At the DFT (PBEsol) level, the (10-10) face of UCoSn (P-62m) (12.0 Å slab) shows a density of states within about 0.2 eV of the Fermi energy of 1.859 states/eV per atom and a spin polarization near the Fermi level of 71.77 %. At the DFT (PBEsol) level, the (001) surface of Ba3CaMg (Cmcm) (12.5 Å film) shows a density of states within about 0.2 eV of the Fermi energy of 1.611 states/eV per atom. At the DFT (PBEsol) level, Sb substituting for Sc in Sc2C (P-3m1) (1 in 18) shows a substitutional energy of 1.49 eV. According to DFT (PBEsol), Ta₆OsRu (C2/m) has a density of states within about 0.4 eV of the Fermi energy of 0.545 states/eV per atom.